- a-GeSe, reaction Ge-Ge + HF → Ge-F + H-Ge of one molecule with one Ge-Ge bond, at one 2.59 Å bond picked for a low transition state, with the attacked Ge bonded to 2 Se and 1 Ge, and the leaving Ge to 3 Se and 1 Ge at angles of 107°, 116° and 122° to the bond, before the molecule comes: r2SCAN+rVV10 (remark: a learned potential made the glass) Bader effective charge of the Ge being attacked 0.52 e, partial charge (Bader) on the leaving Ge 0.66 e